DFT (LDA) predicts that lithium hafnate (C2/m, No. 12) has a lattice parameter a of 9.341 Å, a unit-cell parameter b of 4.123 Å, a c-axis length of 3.150 Å and a β (conventional cell) of 90.19 degrees.
DFT-PBE gives KSn₂Cl₅ (Fmmm, No. 69) a lattice parameter a of 11.47 Å, a unit-cell parameter b of 11.47 Å and a c-axis length of 14.43 Å.
PBE+D3(BJ) gives Cl substituting for Se (site 3 of 6) in Pt4SSe6Te (P3m1) (1 in 24) a lattice parameter a of 3.786 Å, a c-axis length of 19.34 Å, an average distance from the dopant site to its 3 nearest neighbors of 2.589 Å and a ΔV/V (per-atom volumes) of 0.276 %.
DFT-PBE gives Bi_{W} in ordered W₀.₂₅Mo₀.₇₅N (P3̄m1, No. 164) (1 of 4 replaced) a lattice parameter a of 2.886 Å, a c-axis length of 11.66 Å, an average distance from the dopant site to its 6 nearest neighbors of 2.442 Å and a ΔV/V (per-atom volumes) of 3.571 %.
DFT-PBE gives WMo (Cmmm) a lattice parameter a of 3.173 Å, a unit-cell parameter b of 4.490 Å, a c-axis length of 4.483 Å, a D_calc of 14.55 g cm⁻³, a mean nearest-neighbor separation of 2.746 Å and a smallest interatomic separation of 2.746 Å.
DFT-PBE predicts that ordered In₀.₂₅Sc₀.₇₅N (Pmm2, No. 25) (biaxially strained by +2% in the (001) plane ({10-10} in parent hexagonal indices)) has a lattice parameter a of 3.819 Å, a unit-cell parameter b of 4.669 Å and a c-axis length of 6.351 Å.
DFT-PBE gives ordered TiSi₀.₅Ge₀.₅ (Pmmm, No. 47) a lattice parameter a of 3.667 Å, a unit-cell parameter b of 3.795 Å and a c-axis length of 4.440 Å.
DFT-PBEsol predicts that ordered W₀.₅Mo₀.₅N (Imm2, No. 44) has a lattice parameter a of 2.844 Å, a unit-cell parameter b of 11.39 Å, a c-axis length of 4.928 Å, a D_calc of 12.80 g cm⁻³, a mean nearest-neighbor separation of 2.161 Å and a smallest interatomic separation of 2.156 Å.
DFT (LDA) gives Be_{Ga} (site 3 of 6) in Ga₆PAs₅ (P3m1, No. 156) (1 of 18 replaced) a lattice parameter a of 3.925 Å, a c-axis length of 19.15 Å, an average distance from the dopant site to its 4 nearest neighbors of 2.225 Å and a ΔV/V (per-atom volumes) of -1.667 %.
DFT (r2SCAN) gives Sn3PbSe4 (Pm-3m) a lattice parameter a of 6.057 Å, a D_calc of 6.570 g cm⁻³, a mean nearest-neighbor separation of 3.029 Å and an average distance d_avg from Se to the 6 nearest atoms of 3.029 Å.
DFT-PBE predicts that MnCoS₂ (R3̄m, No. 166) has a lattice parameter a of 3.529 Å, a c-axis length of 16.33 Å, a D_calc of 5.036 g cm⁻³, a mean nearest-neighbor separation of 2.419 Å and a smallest interatomic separation of 2.386 Å.
DFT-PBEsol gives copper gallium diselenide (P4/mmm, No. 123) a lattice parameter a of 3.714 Å, a c-axis length of 5.192 Å, a D_calc of 6.752 g cm⁻³, a mean nearest-neighbor separation of 2.596 Å and an average distance d_avg from Se to the 6 nearest atoms of 2.616 Å. Experimentally, CuGaSe2 (chalcopyrite, I-42d) has a density of 5.56 g/cm³.
PBE+D3(BJ) predicts that Sb_{Se} in ordered In₀.₅Ga₀.₅S₀.₅Se₀.₅ (R3m, No. 160) (1 of 7 replaced) has a lattice parameter a of 3.863 Å, a c-axis length of 23.62 Å, an average distance from the dopant site to its 3 nearest neighbors of 2.621 Å and a ΔV/V (per-atom volumes) of 0.729 %.
DFT-PBE predicts that Co₅Pd₂ (R3̄m, No. 166) has a lattice parameter a of 2.614 Å and a c-axis length of 43.95 Å.
PBE+D3(BJ) predicts that cadmium selenide (P4/nmm, No. 129) has a lattice parameter a of 4.640 Å, a c-axis length of 4.504 Å, a D_calc of 6.554 g cm⁻³, a mean nearest-neighbor separation of 2.730 Å and an average distance d_avg from Cd to the 4 nearest atoms of 2.730 Å. Experimentally, CdSe (P63mc) has a density of 5.74 g/cm³ (300 K).
DFT-PBEsol gives Ce_{Y} in YIn₂AlO₆ (R3, No. 146) (25% Ce doping) a lattice parameter a of 5.442 Å, a c-axis length of 13.84 Å, an average distance from the dopant site to its 6 nearest neighbors of 2.372 Å and a ΔV/V (per-atom volumes) of 0.557 %.
DFT (LDA) gives CuAu-ordered Ga₀.₅Al₀.₅As a lattice parameter a of 3.986 Å and a c-axis length of 5.629 Å.
DFT-PBE gives IrCuAl4 (I422) a lattice parameter a of 6.081 Å, a c-axis length of 5.001 Å, a D_calc of 6.531 g cm⁻³, a mean nearest-neighbor separation of 2.568 Å and an average distance d_avg from Ir to the 10 nearest atoms of 2.582 Å.
DFT-PBEsol gives ordered Hf₀.₂₅Ti₀.₇₅O₂ (P2/m, No. 10) a lattice parameter a of 4.639 Å, a unit-cell parameter b of 3.019 Å and a c-axis length of 9.287 Å.
DFT-PBEsol predicts that Mg_{Al} (site 1 of 2) in ordered Ga₀.₇₅Al₀.₂₅Sb (Cm, No. 8) (1 of 4 replaced) has a lattice parameter a of 14.28 Å, a unit-cell parameter b of 8.646 Å, a c-axis length of 10.33 Å, an average distance from the dopant site to its 4 nearest neighbors of 2.739 Å and a ΔV/V (per-atom volumes) of 0.699 %.
DFT (r2SCAN) predicts that In3Al2P2As3 (Cm) has a lattice parameter a of 13.70 Å, a unit-cell parameter b of 4.138 Å, a c-axis length of 10.11 Å, a D_calc of 4.556 g cm⁻³, a mean nearest-neighbor separation of 2.451 Å and a β (conventional cell) of 119.3 degrees.
DFT (r2SCAN) gives a 2D form of ordered Hf₀.₄Zr₀.₆S₂ a lattice parameter a of 3.676 Å, a unit-cell parameter b of 31.82 Å and a thickness between the outermost atoms of 2.893 Å.
DFT-PBE gives Na_{Ca} in dicalcium germanide (I4/mmm, No. 139) (doped at 1 in 16, biaxially strained by +1.5% in the (001) plane) a lattice parameter a of 5.174 Å, a c-axis length of 7.155 Å, an average distance from the dopant site to its 4 nearest neighbors of 3.202 Å and a ΔV/V (per-atom volumes) of -0.401 %.
PBE+D3(BJ) predicts that Sc_{Mo} in molybdenite (molybdenum disulphide) (P6₃/mmc, No. 194) (doped at 1 in 8, biaxially strained by +0.75% in the (0001) plane) has a lattice parameter a of 3.173 Å, a c-axis length of 11.98 Å, an average distance from the dopant site to its 6 nearest neighbors of 2.467 Å and a ΔV/V (per-atom volumes) of -0.671 %.
DFT-PBE predicts that Mn3Sn (P63/mmc) has a lattice parameter a of 5.445 Å, a c-axis length of 4.318 Å, a D_calc of 8.495 g cm⁻³, a mean nearest-neighbor separation of 2.536 Å and a smallest interatomic separation of 2.472 Å. Experimentally, it has a = 5.665, c = 4.533 Å (Ni3Sn (D0_19) type, Mn-saturated at 490-640 C, X-ray diffraction).
DFT-PBEsol gives Ge_{Ga} in Cu₂MnGaTe₄ (I4̄, No. 82) (1 of 4 replaced) a lattice parameter a of 5.951 Å, a c-axis length of 11.98 Å, an average distance from the dopant site to its 4 nearest neighbors of 2.658 Å and a ΔV/V (per-atom volumes) of 0.382 %.
DFT-PBE gives In_{Ge} (site 2 of 4) in PdNi₇Ge₄Si₄ (Pm, No. 6) (12.5% In doping) a lattice parameter a of 5.881 Å, a unit-cell parameter b of 3.375 Å, a c-axis length of 10.92 Å, an average distance from the dopant site to its 8 nearest neighbors of 2.653 Å and a ΔV/V (per-atom volumes) of 1.488 %.
DFT (r2SCAN) predicts that O_{C} in Si₃C (P4̄m2, No. 115) (1 of 8 replaced) has a lattice parameter a of 3.474 Å, a c-axis length of 4.926 Å, an average distance from the dopant site to its 4 nearest neighbors of 2.292 Å and a ΔV/V (per-atom volumes) of 1.052 %.
DFT-PBE predicts that La₂NiZnSb₄ (P4̄m2, No. 115) has a lattice parameter a of 4.375 Å and a c-axis length of 10.56 Å.
DFT-PBEsol predicts that silicon carbide (P6₃/mmc, No. 194) has a lattice parameter a of 2.855 Å and a c-axis length of 4.739 Å.
DFT-PBEsol gives Ti2MoAl (Fm-3m) a lattice parameter a of 6.290 Å, a D_calc of 5.837 g cm⁻³, a mean nearest-neighbor separation of 2.724 Å and a smallest interatomic separation of 2.724 Å.
DFT-PBE predicts that ordered Mg₀.₂₅Cd₀.₅Zn₀.₂₅Te (P1, No. 1) has a lattice parameter a of 4.578 Å, a unit-cell parameter b of 7.933 Å and a c-axis length of 7.955 Å.